Computed values

Calculations on 3-hexyne adsorbed on methylated a-SiO2 representing SiOCH, with surface densities of 2.8 nm⁻² for Si-CH3 and 1.4 nm⁻² for OH (supercell area of 1.45 nm²) with transition-state theory on HSE06-D3(BJ)//r2SCAN+rVV10 (remark: not checked against measurements; one patch of a glass that a learned potential made; the slab may have a lower form) yield an Arrhenius activation energy of molecular desorption at 250 °C of 0.74 eV, a log10 of the molecular desorption rate constant in s⁻¹ at 150 °C of 7.8, a log10 of the molecular desorption rate constant in s⁻¹ at 250 °C of 9.5, a log10 of the molecular desorption rate constant in s⁻¹ at 350 °C of 10.7 and a log10 of the molecular desorption rate constant in s⁻¹ at 450 °C of 11.4.